First-principles data

At the DFT-PBE level, Pt2Ni2GeSi3 (No. 6) (-1% (010) biaxial strain) shows a lattice parameter a of 5.362 angstrom, a lattice parameter b of 3.573 angstrom, a unit-cell parameter c of 5.881 angstrom, a mass per unit volume of 9.793 g/cc, a mean NN distance of 2.350 angstrom and a minimum first-shell distance around Si of 2.272 angstrom.
At the DFT-PBEsol level, PtNiGeSi (Pmc21) (+3% uniaxial strain along [001]) shows a lattice parameter a of 3.459 angstrom, a lattice parameter b of 5.865 angstrom, a unit-cell parameter c of 5.579 angstrom, a mass per unit volume of 10.40 g/cc, a mean NN distance of 2.342 angstrom and a minimum first-shell distance around Pt of 2.366 angstrom.
According to DFT-PBEsol, Li4ZrTiSi2O10 (No. 99) (+1.2% (001) biaxial strain) has a lattice parameter a of 6.669 angstrom, a unit-cell parameter c of 4.282 angstrom, a mass per unit volume of 3.339 g/cc, a mean NN distance of 1.773 angstrom, a minimum first-shell distance around Ti of 1.706 angstrom and a maximum distance from Ti to its first-shell neighbors of 1.706 angstrom.
At the PBE+U level, MnNi3Ge2O8 (No. 26) shows a lattice parameter a of 6.115 angstrom, a lattice parameter b of 4.969 angstrom and a unit-cell parameter c of 10.53 angstrom.